DFT results

crystal; functional; remark; result; measured
zirconium/silicon(110) interface; r2SCAN with HSE06 band edges; -; "Schottky barrier height for electrons 0.451 eV; Schottky barrier height for holes 0.668 eV"; Zr on Si: Schottky barrier for electrons = 0.55 eV (n-type Si, contact is silicide formed by reaction of the metal), Schottky barrier for holes = 0.55 eV ((111) face, p-type, polycrystalline contact, photoresponse)
cubic sodium bromide (100) covered by cubic rhodium silicide (100); r2SCAN+rVV10 with HSE06 band edges; this method failed a lab check: a barrier's change between two metals on one substrate; "Schottky barrier height for electrons 2.13 eV; Schottky barrier height for holes 3.21 eV"; -
Pm-3m ScAl3(100) on Fm-3m NaCl(100); r2SCAN+rVV10 with HSE06 band edges; this method failed a lab check: a barrier's change between two metals on one substrate; "Schottky barrier height for electrons 0.958 eV; Schottky barrier height for holes 5.73 eV"; -
trivanadium silicide/gallium phosphide (110) interface; r2SCAN with HSE06 band edges; "this method failed a lab check: a barrier's change between two contacts on one III–V crystal; this method failed a lab check: a barrier's change between two nitrides or other such compounds on Si or Ge"; "Schottky barrier height for electrons 1.27 eV; Schottky barrier height for holes 0.966 eV"; -
tetragonal tin dioxide (100) covered by cubic lanthanum antimonide (100), fit 3; r2SCAN+rVV10 with HSE06 band edges; this method failed a lab check: a barrier's change between two metals on one substrate; "Schottky barrier height for electrons -0.221 eV; Schottky barrier height for holes 3.07 eV"; -
4H silicon carbide (0001)B covered by hexagonal titanium(0001), fit 4; r2SCAN+rVV10 with HSE06 band edges; this method failed a lab check: a barrier's change between two metals on one substrate; "Schottky barrier height for electrons 1.05 eV; Schottky barrier height for holes 2.09 eV"; -
rock-salt magnesium oxide (100) covered by L10 platinum manganese (001); r2SCAN+rVV10 with HSE06 band edges; this method failed a lab check: a barrier's change between two metals on one substrate; "Schottky barrier height for electrons 1.51 eV; Schottky barrier height for holes 5.19 eV"; -
tetragonal tin dioxide (100) covered by tetragonal pentavanadium trisilicide (100); r2SCAN+rVV10 with HSE06 band edges; this method failed a lab check: a barrier's change between two metals on one substrate; "Schottky barrier height for electrons -0.356 eV; Schottky barrier height for holes 3.21 eV"; -
monoclinic hafnium oxide (10-1) covered by C40 tantalum digermanide (10-10); r2SCAN+rVV10 with HSE06 band edges; this method failed a lab check: a barrier's change between two metals on one substrate; "Schottky barrier height for electrons 1.58 eV; Schottky barrier height for holes 4.08 eV"; -
cubic beryllium selenide (110) covered by orthorhombic dimolybdenum carbide (010); r2SCAN+rVV10 with HSE06 band edges; this method failed a lab check: a barrier's change between two metals on one substrate; "Schottky barrier height for electrons 1.55 eV; Schottky barrier height for holes 1.79 eV"; -
rhombohedral boron subphosphide (10-11) covered by fcc copper(110); r2SCAN+rVV10 with HSE06 band edges; this method failed a lab check: a barrier's change between two metals on one substrate; "Schottky barrier height for electrons 1.65 eV; Schottky barrier height for holes 1.55 eV"; -
Sr5Si3/SiGe(001) interface; r2SCAN with HSE06 band edges; -; "Schottky barrier height for electrons 0.132 eV; Schottky barrier height for holes 0.903 eV"; -
β-NaN3(01-12) covered by hexagonal cobalt(0001); r2SCAN+rVV10 with HSE06 band edges; this method failed a lab check: a barrier's change between two metals on one substrate; "Schottky barrier height for electrons 2.34 eV; Schottky barrier height for holes 2.89 eV"; -
hexagonal aluminum nitride (11-20) covered by trigonal dititanium oxide (01-11), fit 2; r2SCAN+rVV10 with HSE06 band edges; this method failed a lab check: a barrier's change between two metals on one substrate; "Schottky barrier height for electrons 2.09 eV; Schottky barrier height for holes 3.55 eV"; -
cubic calcium oxide (100) covered by C15 MgCu2(100); r2SCAN+rVV10 with HSE06 band edges; this method failed a lab check: a barrier's change between two metals on one substrate; "Schottky barrier height for electrons 1.88 eV; Schottky barrier height for holes 3.43 eV"; -
hexagonal beryllium oxide (10-10) covered by monoclinic Ni3Sn4(100); r2SCAN+rVV10 with HSE06 band edges; this method failed a lab check: a barrier's change between two metals on one substrate; "Schottky barrier height for electrons 4.84 eV; Schottky barrier height for holes 4.75 eV"; -
titanium aluminide (101) on top of Zr-terminated calcium zirconate (010); r2SCAN+rVV10 with HSE06 band edges; -; Schottky barrier height for electrons 1.58 eV; -
trigonal calcium iodide (0001) covered by fluorite-type PtIn2(111); r2SCAN+rVV10 with HSE06 band edges; this method failed a lab check: a barrier's change between two metals on one substrate; "Schottky barrier height for electrons 1.13 eV; Schottky barrier height for holes 3.15 eV"; -
P63/mmc Ti(0001) on Fm-3m LiBr(100), fit 2; r2SCAN+rVV10 with HSE06 band edges; this method failed a lab check: a barrier's change between two metals on one substrate; "Schottky barrier height for electrons 1.54 eV; Schottky barrier height for holes 4.59 eV"; -
tantalum nitride/CdZnTe2(110) interface; r2SCAN with HSE06 band edges; "this method failed a lab check: a barrier's change between two contacts on one III–V crystal; this method failed a lab check: a barrier's change between two nitrides or other such compounds on Si or Ge"; "Schottky barrier height for electrons 0.643 eV; Schottky barrier height for holes 0.833 eV"; -
ML antimonene/molybdenum disilicide (110); r2SCAN+rVV10 with HSE06 band edges; this method failed a lab check: a barrier's change between two contacts, against spectra; "Schottky barrier height for electrons 0.601 eV; Schottky barrier height for holes 0.868 eV"; -
zinc/cadmium selenide (000-1) interface; r2SCAN with HSE06 band edges; "this method failed a lab check: a barrier's change between two contacts on one III–V crystal; this method failed a lab check: a barrier's change between two nitrides or other such compounds on Si or Ge"; "Schottky barrier height for electrons 0.0487 eV; Schottky barrier height for holes 1.37 eV"; -
ML molybdenum disulfide/tungsten(100); r2SCAN+rVV10 with HSE06 band edges; "the sheet didn't stay whole; this method failed a lab check: a barrier's change between two contacts, against spectra"; "Schottky barrier height for electrons 0.781 eV; Schottky barrier height for holes 1.30 eV"; -
cubic germanium(110) covered by hexagonal Ta2AlC(0001), fit 2; r2SCAN+rVV10 with HSE06 band edges; this method failed a lab check: a barrier's change between two metals on one substrate; "Schottky barrier height for electrons 0.400 eV; Schottky barrier height for holes 0.271 eV"; -